Q: What does DFT (r2SCAN) give for WMn4Al in F-43m?
A: The G is 98.4 GPa, the Young's modulus E is 245 GPa, the Poisson ratio is 0.25, the theoretical density is 9.41 g/cc, the bulk modulus is 162 GPa and the universal anisotropy index A^U is 0.03.

Task: estimate the DFT (r2SCAN) result for CdBeS2 in Pna2_1.
Answer: G 34.5 GPa, Young's modulus E 90.0 GPa, Poisson ratio 0.30, theoretical density 4.03 g/cc, bulk modulus 76.2 GPa and universal anisotropy index A^U 0.19

Q: What does DFT (r2SCAN) give for RuBiSb in P2_1/c?
A: The G is 74.5 GPa, the Young's modulus E is 183 GPa, the Poisson ratio is 0.23, the theoretical density is 10.5 g/cc, the bulk modulus is 112 GPa and the universal anisotropy index A^U is 0.61.

Q: What does DFT (r2SCAN) give for Ba4O3F2 in C2/m?
A: The G is 19.2 GPa, the Young's modulus E is 51.4 GPa, the Poisson ratio is 0.34, the theoretical density is 5.00 g/cc, the bulk modulus is 51.9 GPa and the universal anisotropy index A^U is 0.55.

Task: estimate the r2SCAN+rVV10 result for Cu2HgGeTe2Se2 in C2.
Answer: G 23.0 GPa, Young's modulus E 61.2 GPa, Poisson ratio 0.33, theoretical density 6.64 g/cc, bulk modulus 60.0 GPa and universal anisotropy index A^U 0.93

Task: estimate the DFT (r2SCAN) result for Y5Al2Sb in I4/mcm.
Answer: G 26.5 GPa, Young's modulus E 69.0 GPa, Poisson ratio 0.30, theoretical density 4.73 g/cc, bulk modulus 55.3 GPa and universal anisotropy index A^U 3.9

Task: estimate the DFT (r2SCAN) result for Zr8C3N2 in C2/m.
Answer: G 97.2 GPa, Young's modulus E 243 GPa, Poisson ratio 0.25, theoretical density 6.47 g/cc, bulk modulus 161 GPa and universal anisotropy index A^U 0.40

Q: What does DFT (r2SCAN) give for TiTa2Si2 in P4/mbm?
A: The G is 139 GPa, the Young's modulus E is 341 GPa, the Poisson ratio is 0.22, the theoretical density is 10.1 g/cc, the bulk modulus is 206 GPa and the universal anisotropy index A^U is 0.11.

Task: estimate the DFT (r2SCAN) result for CaPt3Ga2 in P6/mmm.
Answer: G 74.5 GPa, Young's modulus E 192 GPa, Poisson ratio 0.29, theoretical density 11.9 g/cc, bulk modulus 147 GPa and universal anisotropy index A^U 0.12

Task: estimate the DFT (r2SCAN) result for YMgIn2 in P4/mmm.
Answer: G 44.5 GPa, Young's modulus E 107 GPa, Poisson ratio 0.20, theoretical density 5.94 g/cc, bulk modulus 59.0 GPa and universal anisotropy index A^U 0.09

Task: estimate the DFT (r2SCAN) result for SrNiPt2Ga4 in R-3m.
Answer: G 31.8 GPa, Young's modulus E 85.1 GPa, Poisson ratio 0.34, theoretical density 9.44 g/cc, bulk modulus 83.0 GPa and universal anisotropy index A^U 3.8

Q: What does DFT (r2SCAN) give for Mg3Hf2ZrN6 in C2/m?
A: The G is 140 GPa, the Young's modulus E is 339 GPa, the Poisson ratio is 0.21, the theoretical density is 7.41 g/cc, the bulk modulus is 193 GPa and the universal anisotropy index A^U is 0.71.

Task: estimate the DFT (r2SCAN) result for Sr2MgGa in P4/mmm.
Answer: G 17.2 GPa, Young's modulus E 42.2 GPa, Poisson ratio 0.23, theoretical density 3.42 g/cc, bulk modulus 25.9 GPa and universal anisotropy index A^U 1.3

Q: What does DFT (r2SCAN) give for NbMo7 in P4/mmm?
A: The G is 119 GPa, the Young's modulus E is 309 GPa, the Poisson ratio is 0.30, the theoretical density is 9.98 g/cc, the bulk modulus is 260 GPa and the universal anisotropy index A^U is 0.32.

Q: What does DFT (r2SCAN) give for V3P2 in P4/m?
A: The G is 115 GPa, the Young's modulus E is 279 GPa, the Poisson ratio is 0.21, the theoretical density is 5.43 g/cc, the bulk modulus is 158 GPa and the universal anisotropy index A^U is 0.08.

Q: What does r2SCAN+rVV10 give for K2MoS4 in Pnma?
A: The G is 10.5 GPa, the Young's modulus E is 26.9 GPa, the Poisson ratio is 0.28, the theoretical density is 2.63 g/cc, the bulk modulus is 20.3 GPa and the universal anisotropy index A^U is 0.46.